Calculated properties

Ge2Te3Br4 (P-3m1, No. 164) | rev-vdW-DF2 | net magnetic moment μ 0.00 μB/atom
η-Cu2In | r2SCAN+rVV10 | α_sol (flat surface) 30 % | localised surface plasmon Q factor (−ε1/ε2) for 633 nm light 0.09 | spectral reflectance at 633 nm 63 %